reaction Mo(N(CH3)2)2N* + H* → Mo(N(CH3)2)N* + HN(CH3)2* on Mo/N-terminated β-Mo2N(001)
functional: rev-vdW-DF2
remark: this method puts whole depositions too far uphill
reaction energy for separately adsorbed reactants and products: 0.75 eV

pristine C54 TiSi$_{2}$(001), surface Ti atom (bonded to 9 Si, and to N of the adsorbate; 2.1 Å below the adsorbate-free surface's top heavy atom) beside reacted NF3 (split into N (on Si and Ti), F (on Si) and 2 × F (on Ti)), 0.64 nm⁻² coverage
functional: r2SCAN on r2SCAN+rVV10 geometries
remark: the thin slab distorts; the surface is metastable, as it has a lower form; other products may be lower
ground-state Bader charge of Ti: 1.31 e
QTAIM charge of Ti in the presence of the core hole, including the hole's charge: 0.90 e

monoclinic IGZO (InGaZnO$_{4}$) [P2/m], Ga-site Rh (Rh$_{Ga}$), cation-ordered structure, total magnetic moment 1 μB for q = +1 and 2 μB for q = 0
functional: HISS
mass-weighted structural difference ΔQ = (Σ m$_{i}$ ΔR_i²)^½ between charge states +1 and 0: 2.81 amu^½ Å
largest shift in atomic position between the relaxed +1 and 0 charge states: 0.28 Å

dissociative electron capture by gaseous GaHCl to give GaCl + H⁻
functional: CCSD(T)//ωB97X-D3(BJ)
remark: not checked against measurements
thermochemical threshold E$_{th}$(0 K): 0.21 eV

bare (0001) face of ruthenium, reaction Ru(cymene)(chd) → C16H21Ru* + H* (by C-H scission; Ru(cymene)(chd) = (1,3-cyclohexadiene)(p-cymene)ruthenium) at a full inhibitor layer of (dimethylamino)trimethylsilane (bound by SiMe3(NMe2) → SiC5H14N* + ½ H2; 1.9 per nm²), 1.57 nm² periodic slab, gas held at 10 Pa
functional: transition-state theory on r2SCAN+rVV10
remark: not checked against measurements; assumes that the H is carried off; the inhibitors move aside, over an unknown barrier; with estimated vibrations
log10(net TOF / s⁻¹) at 150 °C, without competing reactions: -8.8
log10(net TOF / s⁻¹) at 250 °C, without competing reactions: -7.7
log10(net TOF / s⁻¹) at 350 °C, without competing reactions: -6.9

Rh(111) surface, no adsorbates or surface termination groups, reaction Br* + H* → HBr (ligand's removal by adsorbed hydrogen; following HBr → Br* + H*), surface cell area 0.99 nm²
functional: r2SCAN+rVV10
remark: r2SCAN+rVV10's magnetism here may be an artefact; the saddle covers only part of the step
zero-point energy correction to the activation energy: 0.00 eV

Ti segregant at the Ta-terminated Mo(110)/WC-type TaN(0001) coincidence interface, one solute per 1.05 nm² of interface, lattice-matched at 15:14 surface cells with a 0.4° twist, mismatch strain of 1.4% and -0.7% taken up by TaN
functional: RPBE
remark: the same calculation in r2SCAN missed its lab check; an idealized interface, with no sites tried inside the TaN
free-surface minus interface segregation energy per solute atom (Rice-Wang, negative = embrittling), with the solute on the Mo fracture surface: -0.20 eV

contact between two (110) faces of MoSi$_{2}$ in the C11b structure separated by 2.8 oxygen atoms per square nanometre, layers listed bottom to top, close-packed directions aligned
functional: DFT-r2SCAN
remark: an idealized interface
mean net Bader charge on interlayer O: -1.70 e
shortest O–Si interatomic distance: 1.69 Å
shortest O–Mo interatomic distance: 2.00 Å